[SevenNet-0 (machine-learned potential)] orthorhombic Cd₃O₇Zn₄ in Imm2: G_VRH = 28.95 GPa, E_VRH = 80.08 GPa, ν_H = 0.383, longitudinal wave speed c_L in a polycrystal = 5.080 km s⁻¹, polycrystalline transverse sound velocity = 2.211 km s⁻¹, Debye temperature from elastic constants = 306.8 K
[r²SCAN+D4] zinc-blende CdTe in F-43m: G_VRH = 13.89 GPa, E_VRH = 37.54 GPa, elastic stiffness coefficient c11 = 53.03 GPa, elastic stiffness coefficient c12 = 36.66 GPa, elastic stiffness coefficient c44 = 19.80 GPa; vs experimental value: shear modulus = 14.2 GPa, Young's modulus = 36.52 GPa (cubic), C11 = 53.5 GPa (cubic), C12 = 36.8 GPa (298 K), C44 = 20.61 GPa (zinc blende, 77 K)
[PET-OMat-S (machine-learned potential)] monoclinic As₆GaIn₇Sb₂ in Pm: G_VRH = 23.77 GPa, E_VRH = 60.70 GPa
[CHGNet 0.3.0 (machine-learned potential)] trigonal Li₂O₂Sn in P-3m1: G_VRH = 36.21 GPa, E_VRH = 94.71 GPa, elastic stiffness coefficient c11 = 118.4 GPa, elastic stiffness coefficient c12 = 64.75 GPa, elastic stiffness coefficient c13 = 58.22 GPa, elastic stiffness coefficient c33 = 141.6 GPa
[SevenNet-l3i5 (machine-learned potential)] rhombohedral GeIn₂O₆Sn in R3: G_VRH = 43.50 GPa, E_VRH = 116.9 GPa, elastic stiffness coefficient c11 = 213.6 GPa, elastic stiffness coefficient c12 = 113.0 GPa, elastic stiffness coefficient c13 = 88.80 GPa, elastic stiffness coefficient c33 = 145.7 GPa
[PET-OMat-S (machine-learned potential)] orthorhombic AsBGa₅Sb₅ in Pmm2: G_VRH = 24.36 GPa, E_VRH = 63.21 GPa, ν_H = 0.297, hardness (Vickers, empirical estimate) = 3.679 GPa, longitudinal wave speed c_L in a polycrystal = 3.962 km s⁻¹, polycrystalline transverse sound velocity = 2.128 km s⁻¹
[GFN1-xTB (tight binding)] monoclinic C₅Ge₃Si₂ in Cm: G_VRH = 111.3 GPa, E_VRH = 274.4 GPa
[SevenNet-l3i5 (machine-learned potential)] orthorhombic cadmium germanium arsenide in Amm2: G_VRH = 11.42 GPa, E_VRH = 31.66 GPa, highest phonon frequency at q = 0 for the cell used in the calculation = 234.5 cm^-1, relative energy vs. I-42d ordering = 66.93 meV per atom; vs experimental value: CdGeAs2 (I-42d): shear modulus = 28 GPa, Young's modulus = 76.2 GPa